crystal; space group; case; functional; surface energy γ [J m⁻²]
(112̄0)-oriented ordered W₀.₅Mo₀.₅N surface; P3m1; 5.8 Å thick film; PET-MAD-S 1.6 (machine-learned potential); 1.36